Calculated properties

## Ni2YSi2 in No. 139
DFT (r2SCAN) results
lowest zone-center optical phonon frequency (negative if imaginary): 142.9 cm^-1

## TaSi in No. 109, constrained to the TaAs lattice
hybrid DFT (HSE06) results
electronic density of states near the Fermi level (within about 0.2 eV): 0.668 states/eV per atom
average electron speed at the Fermi level: 2.835 10⁵ m/s

## Na2TlInBr4 in P2/m
DFT-LDA results
lowest zone-center optical phonon frequency (negative if imaginary): 26.96 cm^-1

## ordered SnS0.25Te0.75 in No. 12
DFT (PBEsol) results
remark: without LO-TO splitting
highest optical phonon frequency at Γ: 152 cm^-1

## Al3Ni2 in No. 139
mBEEF results
mean atomic volume: 12.4 Å^3/atom

## Li2RbSb in No. 225
SevenNet-l3i5 (machine-learned potential) results
C11: 45.78 GPa
C12: 14.56 GPa
C44: -16.92 GPa

## BaSrPCl in No. 156
DFT (r2SCAN) results
enthalpy of formation: -1.87 eV atom⁻¹

## TiCa2O4 in No. 139, constrained to the Ca2SiO4 lattice
M06-SX results
computed band-gap energy: 4.54 eV

## ordered In0.2Ga0.8Bi in No. 119
hybrid DFT (HSE06) results
lowest zone-center optical phonon frequency (negative if imaginary): 27.82 cm^-1

## LaCuSe2 in Pmma
MACE-MPA-0 (machine-learned potential) results
lowest zone-center optical phonon frequency (negative if imaginary): 18.36 cm^-1

## AgCuBa2O3 in No. 8
AK13 results
remark: doubtful
directionally averaged hole effective mass (harmonic mean): 8.552 m0

## InCd9Sb2 in No. 164
DFT (PBEsol) results
remark: without LO-TO splitting
highest optical phonon frequency at Γ: 152 cm^-1

## α-Ta2C in No. 164, +1.6% biaxial strain in (11-20), no Poisson relaxation
hybrid DFT (HSE06) results
remark: doubtful
average electron speed at the Fermi level: 4.357 10⁵ m/s

## SrZrP2O8 in P-3m1
hybrid DFT (HSE06) results
lowest zone-center optical phonon frequency (negative if imaginary): -54.17 cm^-1

## ordered Sr0.5Ca0.5S in No. 166
DFT-LDA results
effective mass of electrons: 0.39 m0

## InAl2P3 in No. 182
hybrid DFT (HSE06) results
remark: without LO-TO splitting
highest optical phonon frequency at Γ: 361 cm^-1

## Ga6PdNd in No. 123
hybrid DFT (HSE06) results
computed band-gap energy: 0.00 eV

## AuYOSe in No. 129
MACE-MPA-0 (machine-learned potential) results
mean atomic volume: 19.0 Å^3/atom

## RhNaCs2F6 in No. 225
DFT (PBEsol) results
computed band-gap energy: 1.88 eV

## MgY2F8 in C2/m
HSE06+BSE results
electron–hole binding energy of the lowest direct excitonic state: 2.273 eV
lowest bright exciton energy: 7.644 eV
refractive index at 589 nm including excitonic effects: 1.585

## InGa3NAs3 in Amm2
DFT (PBEsol) results
lowest zone-center optical phonon frequency (negative if imaginary): 34.85 cm^-1

## RhTa3 in No. 223
LAK results
mean atomic volume: 17.7 Å^3/atom

## CuCdOS in No. 129, under biaxial strain of +0.75% in the (100) plane
hybrid DFT (HSE06) results
electronic density of states near the Fermi level (within about 0.2 eV): 0.157 states/eV per atom
strain energy per atom: 0.545 meV/atom
avg. in-plane stress (+ = tension): 0.504 GPa

## In2SSe2 in No. 44
PET-OMat-S (machine-learned potential) results
bulk modulus B0: 19 GPa